{"formula": "(11-20) TaVC2 surface", "sg": "R-3m", "case": "film thickness 9.2 Å", "xc": "PBE", "surface energy γ [J/m2]": 3.13}
{"formula": "(100) ordered In0.6Ga0.4As surface", "sg": "Imm2", "case": "film thickness 6.3 Å", "xc": "PBEsol", "surface energy γ [J/m2]": 0.62}
{"formula": "(100) ordered Ga0.8Al0.2P surface", "sg": "Imm2", "case": "film thickness 7.8 Å", "xc": "PET-MAD-S 1.6 (machine-learned potential)", "surface energy γ [J/m2]": 0.90}
{"formula": "(110) WMo2 surface", "sg": "I4/mmm", "case": "film thickness 6.7 Å", "xc": "SevenNet-l3i5 (machine-learned potential)", "surface energy γ [J/m2]": 2.61}
{"formula": "(11-20) TiSiC2 surface", "sg": "R3m", "case": "film thickness 4.8 Å", "xc": "PW91", "remark": "doubtful: it includes the strain energy of another functional's geometry", "surface energy γ [J/m2]": 2.08}
{"formula": "(001) B1 AgCl surface", "case": "film thickness 10.9 Å", "xc": "TPSS", "remark": "doubtful: it includes the strain energy of another functional's geometry", "surface energy γ [J/m2]": 0.10}
{"formula": "(010) TiGe2 surface", "sg": "Immm", "case": "film thickness 5.3 Å", "xc": "PET-OMat-S (machine-learned potential)", "surface energy γ [J/m2]": 1.32}
{"formula": "tetragonal scheelite BiVO4", "sg": "I41/a", "case": "(001) surface, 8.7 Å film", "xc": "PET-OMat-S (machine-learned potential)", "surface energy γ [J/m2]": 0.37}
{"formula": "hexagonal Na3Sb", "sg": "P63/mmc", "case": "(0001) surface, 14.2 Å film", "xc": "PBEsol", "surface energy γ [J/m2]": 0.28}
{"formula": "(11-20) In3P2Sb surface", "sg": "P3m1", "case": "film thickness 6.6 Å", "xc": "PBE", "surface energy γ [J/m2]": 0.45}
{"formula": "(100) WMoN surface", "sg": "I-4m2", "case": "film thickness 6.3 Å", "xc": "PBE", "remark": "doubtful: it includes the strain energy of another functional's geometry", "surface energy γ [J/m2]": 1.95}
{"formula": "(100) Cu4Al3 surface", "sg": "C2/m", "case": "film thickness 4.2 Å", "xc": "PET-OMAD-S (machine-learned potential)", "surface energy γ [J/m2]": 1.60}
{"formula": "InGaBi2", "sg": "P-4m2", "case": "(001) surface, 19.0 Å film", "xc": "PET-OMat-S (machine-learned potential)", "surface energy γ [J/m2]": 0.17}
{"formula": "(001) Pd2Ni3 surface", "sg": "Immm", "case": "film thickness 13.3 Å", "xc": "MEAM (force field)", "surface energy γ [J/m2]": 1.82}
{"formula": "TiNbC2", "sg": "R-3m", "case": "(10-10) surface, 5.4 Å film", "xc": "PET-OMAD-S (machine-learned potential)", "surface energy γ [J/m2]": 3.93}
{"formula": "(100) TiSiO4 surface", "sg": "Pmn21", "case": "film thickness 8.5 Å", "xc": "PBEsol", "remark": "doubtful: it includes the strain energy of another functional's geometry", "surface energy γ [J/m2]": 1.55}